Task: estimate the LAK ΔSCF on r2SCAN geometries result for the metal atom (of those within 4 Å) whose 1s level changes most at interstitial H (charge +1) in a-InGaZnO4 (cooling rate 270 K/ps) (remark: not checked against measurements; a learned potential made the glass; some sites include a lasting rearrangement of the glass).
Answer: site-to-site variation (1σ) in the Ga 2p core-level shift across the 14 sites where the atom in question is Ga 0.21 eV and site-to-site variation (1σ) in the Zn 2p core-level shift across the 13 sites where the atom in question is Zn 0.30 eV